Al1 La2 Mn2 Na2 O10 in I4mm, #107
functional: r2SCAN
maximum local moment m_max: 2.13 Bohr magnetons
μ0M: 0.00 T
unsigned degree of spin polarisation at EF: 0.00 %
E(lowest non-FM order) − E(FM): -29 meV per magnetic atom

Mg1 O2 V1 in R-3m, #166
functional: HSE06
maximum local moment m_max: 2.17 Bohr magnetons
μ0M: 0.00 T
E(lowest non-FM order) − E(FM): -271 meV per magnetic atom